When valence-band holes in CaGeHfO5 (#15) is calculated with HSE06 + SOC, the Seebeck coefficient at 600 K (doping 1e+18 per cm³) is 768 μV/K, the Seebeck coefficient at 600 K (doping 1e+19 per cm³) is 570 μV/K, the Seebeck coefficient at 600 K (doping 1e+20 per cm³) is 372 μV/K and the Seebeck coefficient at 600 K (doping 1e+21 per cm³) is 181 μV/K.